First-principles data

Compound & Case & Method & Remark & r_min(projectile–N) over the trajectory [angstrom] & r_min(projectile–Si) over the trajectory [angstrom] & Maximum Si recoil energy in the slab [eV] & Maximum N recoil energy in the slab [eV] \\
\hline
β-Si3N4(0001), bare and reconstructed & one impact of a neutral 35 eV Ar atom, normal incidence, aimed 0.1 Å from the highest atom (N), path passing 0.10 Å from N at the top and 1.47 Å from Si 0.6 Å below the top, slab at 0 K & r2SCAN molecular dynamics & one trajectory, not a mean & 1.45 & 2.02 & 2.54 & 10.93 \\